Calculated properties

With DFT (PBE), we obtain for As2MgSi(010) surface [Pna2_1] (12.6 Å thick film) a surface formation energy of 0.50 J m-2.
Calculations on GaN10Sc6Y3 [Pm] with HSEsol (remark: doubtful: it includes the strain energy of another functional's geometry) yield an enthalpy of mixing ΔH_mix from the C2/m end members Y2Sc3N5 and Ga2Sc3N5 of 20.37 meV/atom.
With r²SCAN+D3(BJ), we obtain for ordered Ga0.8Al0.2P [Imm2] a cell volume per atom of 20.1 Å³ per atom.
With r2SCAN meta-GGA, we obtain for NiPdSi(10-10) surface [P-62m] (21.2 Å thick film) (remark: doubtful: it includes the strain energy of another functional's geometry) a surface formation energy of 1.88 J m-2.
With PET-OMat-S (machine-learned potential), we obtain for the (010) surface of FeCoB2 [P21/m] (4.5 Å film) a surface formation energy of 3.06 J m-2.
Calculations on Al4LaO12Y3 [Im-3m] with r2SCAN meta-GGA yield an electron effective mass m* of 0.50 m_0.
With DFT (PBE), we obtain for Cd2Y(11-20) surface [P6/mmm] (7.4 Å thick film) a vacuum work function of 3.90 eV.
With vdW-DF-cx, we obtain for substitutional arsenic on the sulfur site in MoS2Se2Ta [P-6m2] (1 out of 8) (remark: doubtful: it includes the strain energy of another functional's geometry) a substitution energy E_sub of 2.58 eV.
Calculations on the (001) surface plane of moganite (O2Si) [C2/c] (13.7 Å thick film) with r2SCAN meta-GGA yield a mean nearest-neighbour (NN) spacing of 1.586 angstrom, a film thickness (nucleus to nucleus) of 12.47 angstrom and a min. internuclear distance of 1.528 angstrom.
Calculations on InNa4O6V [Cm] with PBE+U yield a cell volume per atom of 15.7 Å³ per atom.
With PET-OMat-S (machine-learned potential), we obtain for As4Ga2In3P [R3m] a cell volume per atom of 26.7 Å³ per atom.
With r2SCAN meta-GGA, we obtain for a sheet of 2H-S2Sn (N = 2 layers) an IP of 7.05 eV. When S2Sn (P-3m1) is measured, the ionisation energy is 6.44 eV (single crystal, 300 K, slight surface contamination, possible band bending, XPS).
Calculations on a sheet of ordered GaTe0.5Se0.5 [P6_3mc] (N = 3 layers) with r²SCAN+D3(BJ) yield a cleavage energy E_cl of 0.27 J m-2.
With HSEsol, we obtain for a sheet of PVC2 an E_vac − E_CBM of 6.21 eV.
With r2SCAN meta-GGA, we obtain for BFeNi(110) surface [Fmmm] (5.3 Å thick film) a total magnetic moment per atom of 0.86 μB/atom.
Calculations on zinc-blende CdS(110) surface (6.2 Å thick film) with HSE06 hybrid DFT yield an IP of 6.47 eV. As measured, CdS (phase not stated) has an ionisation energy of 6.7 eV (single crystal, (110) face, 1x1 surface).